When the reaction Ru(tmm)(CO)3 → Ru(tmm)(CO)2* + CO (Ru(tmm)(CO)3 = tricarbonyl(trimethylenemethane)ruthenium) at a full inhibitor layer of (3-aminopropyl)triethoxysilane (bound by APTES + H* → SiC7H18NO2* + C2H6O; 1.4 per nm²), less one molecule per cell, on a-SiO2 slab with 4.1 surface OH per nm² (A = 1.45 nm² per cell) is calculated with r2SCAN+rVV10 (remark: one patch of a glass that a learned potential made; the slab has a lower form), the Ru–O distance between the reacting atoms in the transition state is 2.70 Å and the Ru–C distance between the reacting atoms in the transition state is 2.66 Å.